First-principles data

hydroxylated (001) face of monoclinic-phase ZrO2 bearing 7.5 bridging OH groups per square nanometer, O atom (in ClMoO2; bonded to Mo) of the adsorbed product of the step O-H* + MoO2Cl2 → O-MoO2Cl* + HCl, adsorbed at an areal density of 0.93/nm² by HSE06 ΔSCF on r²SCAN+rVV10 geometries (remark: its lab check passed, but had no case like this; the product may have lower forms) -> E_B(O 1s) (adsorbate-free surface E_vac = 0, calibrated to one experimental line) 535.72 eV, E_B(O 1s) − E_B(substrate O 1s) 0.68 eV